formula, system, theory, remark, result
COOH* dissociation into CO* and OH* on Ru(10-15), -, rev-vdW-DF2, not checked against measurements, reaction energy with each species adsorbed separately -1.21 eV
*CH2CHC → *CHCHC + *H on TaSi2(10-12) (Si-terminated), -, optB88-vdW//rev-vdW-DF2, not checked against measurements; the surface itself rearranges, reaction energy with each species adsorbed separately -0.35 eV
reaction CHCCHCHCC* → CHCCH* + CHCC* on Si-terminated IrSi(011) (axes b < a < c), -, r²SCAN+rVV10//rev-vdW-DF2, not checked against measurements, reaction energy with each species adsorbed separately 0.84 eV
WCl5* + SiH3* → WCl4* + SiH3Cl* on W(110), -, optB88-vdW//rev-vdW-DF2, this method puts whole depositions too far uphill, reaction energy with each species adsorbed separately -0.02 eV
iodine loss from adsorbed SiI3 (SiI3* → SiI2* + I*) on the Si/Ti-terminated C54-TiSi2(131) slab with bulk axes a < b < c, -, optB88-vdW//rev-vdW-DF2, not checked against measurements, reaction energy with each species adsorbed separately -0.44 eV
reaction CHC(O)CH2O* + O* → CHC(O)CHO* + OH* on the Cu(111) surface, -, r²SCAN+rVV10//rev-vdW-DF2, not checked against measurements, reaction energy with each species adsorbed separately -0.07 eV
the reaction AlH2Br* → AlHBr* + H* on Mo(110), -, r²SCAN+rVV10//rev-vdW-DF2, this method puts whole depositions too far uphill; a bond is so stretched that an adsorbate may be little more than its pieces, reaction energy with each species adsorbed separately -0.24 eV
a-HfO2 (6.7 OH/nm²), "reaction OH* + HCOOH → O2CH* + H2O, cell footprint 1.19 nm²", optB88-vdW//r²SCAN+rVV10, not checked against measurements; one patch of a glass that a learned potential made, ΔEr for forming the adsorbed products from the non-interacting reactants -1.50 eV; ΔEr for non-interacting reactants going to non-interacting products -0.39 eV; E_des of the gaseous product 1.11 eV
*CCHC → *CCC + *H on Al3Ta(110) (Al-terminated), -, r²SCAN+rVV10//rev-vdW-DF2, not checked against measurements, reaction energy with each species adsorbed separately -0.03 eV
Al(CH3CH(CH2)CH3)Cl2* → Al(CH3CH(CH2)CH3)Cl* + Cl* on the Al/Rh-terminated RhAl(110) surface, -, RPBE//rev-vdW-DF2, this method puts whole depositions too far uphill, reaction energy with each species adsorbed separately -0.08 eV
SiHI2(ads) → SiHI(ads) + I(ads) on Si-terminated PtSi(011) (axes b < a < c), -, RPBE//rev-vdW-DF2, not checked against measurements, reaction energy with each species adsorbed separately -0.22 eV
CH3CHCH2* → CH2CHCH2* + H* on Rh(111) precovered with 9.9 CO/nm², 1.01 nm² of surface per periodic cell, RPBE//rev-vdW-DF2, not checked against measurements, reaction energy with each species adsorbed separately -0.06 eV
hydroxylated alpha-Al2O3 (0001) surface with 15.3 bridging OH groups per square nanometre, "reaction O-H* + O-Zr(C5H5)(NMe2)2* → (O)2Zr(C5H5)(NMe2)* + HNMe2 (later ligand exchange; following O-H* + ZrCp(NMe2)3 → O-Zr(C5H5)(NMe2)2* + HNMe2; the grafted Zr is bonded to one O and two OH of the surface), cell cross-section 1.37 nm² parallel to the surface", rev-vdW-DF2//r²SCAN+rVV10, not checked against measurements, "reaction energy with products at infinite separation 0.15 eV; reaction energy to separated products at the most favourable site found -0.12 eV; ΔEr to the adsorbed product state, prior to desorption -0.38 eV; desorption energy of the gas-phase product 0.53 eV"
the reaction CH3NH2* → CH3NH* + H* on Si-terminated NiSi2(111), -, optB88-vdW//rev-vdW-DF2, not checked against measurements, reaction energy with each species adsorbed separately -0.27 eV
reaction Ti(CH3CH(CH3)O)2* + H* → Ti(CH3CH(CH3)O)* + CH3CH(CH3)OH* on Al-terminated Al3Ti(110), -, rev-vdW-DF2, this method puts whole depositions too far uphill, reaction energy with each species adsorbed separately 1.64 eV
amorphous SiO2 functionalized with 4.1 Si-CH3 groups per square nanometer, "reaction Hf(MeCp)2Me(OMe) → Hf(MeCp)2(OMe)* + Me* (opening one of the surface's Si-O bonds; Hf(MeCp)2Me(OMe) = methoxo(methyl)bis(methylcyclopentadienyl)hafnium), cell footprint 1.45 nm²", ωB97M-V//r²SCAN+rVV10, not checked against measurements; may include the release of crowding strain; one patch of a glass that a learned potential made; the slab may have a lower form, reaction energy to the adsorbed products relative to the separated reactants (annealed surface) -1.12 eV
the reaction Ir(CH2CHCH2)2* + O* → Ir(CH2CHCH2)(CH2CCH2)* + OH* on Ir(111), -, rev-vdW-DF2, this method puts whole depositions too far uphill, reaction energy with each species adsorbed separately -0.03 eV
the reaction SiClOH* → SiOH* + Cl* on Si-terminated hexagonal MoSi2(10-11), -, optB88-vdW//rev-vdW-DF2, not checked against measurements, reaction energy with each species adsorbed separately -0.28 eV
H-terminated Si(110) (one H per top-layer Si atom), "reaction Si-H* + SnCl4 → Si-Cl* + SnHCl3, cell footprint 1.25 nm²", HSE06-D3(BJ)//r²SCAN+rVV10 with a CCSD(T) cluster correction, not checked against measurements, ΔEr for forming the adsorbed products from the non-interacting reactants -0.58 eV; ΔEr for non-interacting reactants going to non-interacting products -0.21 eV; E_des of the gaseous product 0.37 eV
the reaction CH2NH* → CHNH* + H* on Si-terminated Mo3Si(110), -, rev-vdW-DF2, not checked against measurements, reaction energy with each species adsorbed separately 0.45 eV
β-Si3N4(0001) with 6.0 OH and 6.0 NH per nm², "reaction OH* + AcOH → OAc* + H2O (AcOH = acetic acid), 1.50 nm² cell", r²SCAN+rVV10, not checked against measurements; the slab has a lower form, ΔEr for forming the adsorbed products from the non-interacting reactants -0.28 eV; ΔEr for non-interacting reactants going to non-interacting products -0.06 eV; E_des of the gaseous product 0.22 eV
the reaction AlCpI* → Al(Cp)* + I* on Al/Co-terminated CoAl(110), -, RPBE//rev-vdW-DF2, this method puts whole depositions too far uphill, reaction energy with each species adsorbed separately -0.81 eV
"bare Ge(001)-(2×1) surface, biaxial strain +1.5%", "reaction Si2H6(g) → SiH3* + SiH3* (dissociative adsorption; the two halves go to facing atoms of two dimer rows) at whichever two nearby dimer atoms give the lowest path (bare Ge and bare Ge), cell cross-section 2.64 nm² parallel to the surface", RPBE//r²SCAN+rVV10, not checked against measurements; other bonds change too; the product isn't quite the equation's, "energy of reaction, from isolated reactants to product 0.99 eV"